* Nb₂V₄InSn [Amm2]: DFT-r2SCAN volume 16.9 Å³ per atom
* FeCoCu₂Be₃ [I4mm]: DFT-r2SCAN density 6.51 g/cm³, cohesive energy 4.18 eV/atom, states at Fermi level 0.342 per eV per atom